a-Al2O3 (7.2 OH/nm²), F atom (in F2S; bonded to S; one of 2 alike) of reacted SF4 (split into F2OS (with O from the slab, with no bond to the surface), HF (with H from the slab, with no bond to the surface) and F (on Al)), at a coverage of 0.90/nm²
functional: r2SCAN+rVV10
remark: one small patch, and a learned potential made the glass; the surface is metastable, as it has a lower form; other products may be lower
bond length F-S: 1.60 Å
height above the adsorbate-free surface's top heavy atom: 0.8 Å

SiO2 in a low-density amorphous state, one H2O molecule, at rest in the deepest energy well of a single cell, centered 2.99 Å from the closest atom of the undisturbed matrix, with a closest contact of 2.39 Å between H and O
functional: r2SCAN+rVV10
remark: the glass is a bond-switching model
harmonic wavenumber of the guest with the glass held still (7th highest mode): 130 cm-1
harmonic wavenumber of the guest with the glass held still (8th highest mode): 100 cm-1
harmonic wavenumber of the guest with the glass held still (9th highest mode): 60 cm-1

α-Si3N4, C-for-Si substitution, Wyckoff position 6c, coordinated by 4 N at an average distance of 1.74 Å
functional: r2SCAN with HSE06 band edges
highest stable charge: 0.00 e
lowest stable charge: -2 e

4H-SiC, complex of an O-for-C substitution and an O-for-C substitution, 4H polytype, charge +1, spin 1/2, on the hexagonal site of C and the hexagonal site of C, about C1 symmetry, nucleus: O with 2 Si at 1.68 to 1.71 Å, part of the defect, 2.32 Å from the atom with the most spin
functional: r2SCAN on HSE06 geometries
remark: this charge is never the stable one
net spin on the atom (in its Voronoi cell): 0.079 electrons

gas-phase ion-pair formation e⁻ + Si(OH)2(OEt)2 → Si(OH)(OEt)2⁺ + OH⁻ + e⁻
functional: ωB97M-V//ωB97X-D3(BJ)
remark: not checked against measurements
thermochemical threshold energy at 0 K: 10.17 eV

zinc-blende AlP [F-43m], Co on Al's site
functional: HSE06 hybrid DFT
distance from the Co atom to its nearest neighbour, P (charge +1): 2.32 Å
displacement of the Co atom from the lattice site (charge +1): 0.01 Å
distance from the Co atom to its nearest neighbour, P (charge 0): 2.34 Å
displacement of the Co atom from the lattice site (charge 0): 0.01 Å
distance from the Co atom to its nearest neighbour, P (charge -1): 2.34 Å
displacement of the Co atom from the lattice site (charge -1): 0.02 Å

dissociative (e,2e) ionization of gas-phase Fe(CO)(NO)2 to NO⁺ and neutral Fe(CO)(NO)
functional: B2GP-PLYP-D3(BJ)//ωB97X-D3(BJ)
remark: not checked against measurements
thermochemical threshold energy at 0 K: 11.16 eV

Y-substituted polar orthorhombic ZrO2 with Y on 6.25% of cation sites and 1.56% of the O sites vacant to compensate it, (111) epitaxial film, -3% biaxial strain, alloy modeled by one Zr30Y2O63 SQS
functional: r2SCAN meta-GGA
remark: not checked against measurements
lattice constant a: 5.221 Å
lattice constant b: 5.043 Å
lattice constant c: 5.097 Å